Simulation summary

Q: What does hybrid DFT (HSE06) give for W2Ti [Cmcm] (on the lattice of W2Mo)?
A: The near-Fermi-level density of states (DOS, window half-width ≈ 0.2 eV) is 0.701 states/eV per atom.

Task: estimate the hybrid DFT (HSE06) result for Ag1 Br1 Pb1 S1 [P4/nmm, tetragonal].
Answer: near-Fermi-level density of states (DOS, window half-width ≈ 0.2 eV) 0.107 states/eV per atom

Task: estimate the DFT (r2SCAN) result for Co1 Cu2 In2 Pt1 Zr2 [P-4m2, tetragonal] (using the Zr2CoPtCu2Al2 cell parameters).
Answer: near-Fermi-level density of states (DOS, window half-width ≈ 0.2 eV) 0.595 states/eV per atom, Voigt–Reuss–Hill shear modulus 63.49 GPa, Young's modulus E in the Hill approximation 173.8 GPa, elastic stiffness coefficient c11 327.7 GPa, elastic stiffness coefficient c12 128.0 GPa and elastic stiffness coefficient c13 202.0 GPa

Q: What does hybrid DFT (HSE06) give for B6 La1 Y2 [R-3m, rhombohedral] (+2% (0001) biaxial strain)?
A: The near-Fermi-level density of states (DOS, window half-width ≈ 0.2 eV) is 0.322 states/eV per atom.

Task: estimate the N12 result for Sc4ZrFe5 [P4/mmm] (at 6 GPa).
Answer: near-Fermi-level density of states (DOS, window half-width ≈ 0.2 eV) 1.137 states/eV per atom and maximum local spin moment 1.113 μB

Task: estimate the DFT (PBEsol) result for Ba1 Bi2 Pd1 [Cmcm, orthorhombic].
Answer: near-Fermi-level density of states (DOS, window half-width ≈ 0.2 eV) 0.341 states/eV per atom

Q: What does AM05 give for Fe2 Ni1 P1 Zn1 [P4/mmm, tetragonal] (remark: not the ground state)?
A: The near-Fermi-level density of states (DOS, window half-width ≈ 0.2 eV) is 0.832 states/eV per atom, the spin polarization near EF is -52.10 % and the maximum local spin moment is 1.873 μB.

Q: What does DFT-LDA give for Ba1 Se2 Te1 [P4mm, tetragonal] (remark: doubtful: the k-mesh, or the interpolation on it, may be too coarse)?
A: The near-Fermi-level density of states (DOS, window half-width ≈ 0.2 eV) is 0.024 states/eV per atom.

Q: What does DFT (r2SCAN) give for In1 Nb6 Ti1 [Amm2, orthorhombic] (P = 4.5 GPa)?
A: The near-Fermi-level density of states (DOS, window half-width ≈ 0.2 eV) is 0.879 states/eV per atom.

Q: What does DFT (r2SCAN) give for Ti2MoGe2Si4 [C222] (-1.5% biaxial strain in the (100) plane)?
A: The near-Fermi-level density of states (DOS, window half-width ≈ 0.2 eV) is 0.265 states/eV per atom, the strain energy Es is 8.929 meV atom⁻¹ and the mean in-plane normal stress in the tension-positive convention is -6.800 GPa.

Q: What does hybrid DFT (HSE06) give for Hf1 Ni2 Si2 [I4/mmm, tetragonal] ([100] axis strained uniaxially by -0.75%)?
A: The near-Fermi-level density of states (DOS, window half-width ≈ 0.2 eV) is 0.322 states/eV per atom.

Task: estimate the r2SCAN+rVV10 result for Ti3 W2 [R-3m, rhombohedral].
Answer: near-Fermi-level density of states (DOS, window half-width ≈ 0.2 eV) 1.047 states/eV per atom